First-principles data

crystal & symmetry & case & method & result \\
\hline
Cd2SiS4 & I-42m & (301) surface & r2SCAN meta-GGA & surface energy 0.38 J/m² \\
MnTiSe4 & P2/m & - & r2SCAN+U+rVV10 & density 5.26 g/cm³; energy above competing phases 75 meV/atom; states at Fermi level 0.40 per eV per atom \\